Simulation summary

Calculations on orthorhombic KCa4B3O9 (Ama2) with r2SCAN yield an average Bader volume of K of 16.9 Å³, an average Bader volume of Ca of 11.3 Å³, an average Bader volume of B of 1.6 Å³ and an average Bader volume of O of 14.6 Å³. With r2SCAN, we obtain for trigonal Zn2Au2MgSc (P-3m1) a real part of the dielectric function at 633 nm of -5.0 and an imaginary part of the dielectric function at 633 nm of 11.